Within DFT-r2SCAN, the (211) surface of Ta (Im-3m) is found to have a surface energy of 2.9 J m⁻². In experiments on Ta (Im-3m), the mean surface energy is 2.5 J/m² (at the melting point).

Within DFT-r2SCAN, orthorhombic TiGdO₃ (301) is found to have a surface energy of 1.5 J m⁻².

Within DFT-r2SCAN, Pd₂Ir₃Ta (0001) (No. 164) is found to have a surface energy of 1.5 J m⁻².

Within DFT-r2SCAN, WTi₂ (011̄2) (No. 164) is found to have a surface energy of 2.3 J m⁻².

Within DFT-r2SCAN, antiperovskite InLa₃O (221) is found to have a surface energy of 1.0 J m⁻².

ZnO (001) (No. 63) was studied in DFT-r2SCAN, where its surface energy equals 0.8 J m⁻².

Ni₂CsSiAsO₇ (0001) (No. 148) was studied in r²SCAN+U+rVV10, where its surface energy equals 0.2 J m⁻².

WLi₂O₄ (111) (No. 227) was studied in DFT-r2SCAN, where its surface energy equals 0.6 J m⁻².

Mo₇HfN₁₂ (114̄) (No. 8) was studied in DFT-r2SCAN, where its surface energy equals 1.7 J m⁻².

Ga₂MgTe₄ (103) (No. 82) was studied in r²SCAN+rVV10, where its surface energy equals 0.5 J m⁻².

The (011) surface of Ba2Sr2Ta3NbO14 (Cm) was studied in DFT-r2SCAN, where its surface energy equals 1.1 J m⁻².

Within DFT-r2SCAN, the (311) surface of Ta3Re3O (Fd-3m) is found to have a surface energy of 2.6 J m⁻².

The (10-11) surface of Fe2Al5 (P63/mmc) was studied in DFT-r2SCAN, where its surface energy equals 1.6 J m⁻².

Within DFT-r2SCAN, the (113) surface of ScSiSb (P4/nmm) is found to have a surface energy of 0.7 J m⁻².

Within r²SCAN+rVV10, rock-salt MgSe (100) is found to have a surface energy of 0.5 J m⁻².

Within DFT-r2SCAN, BiMgO₅P (001) (No. 14) is found to have a surface energy of 0.8 J m⁻².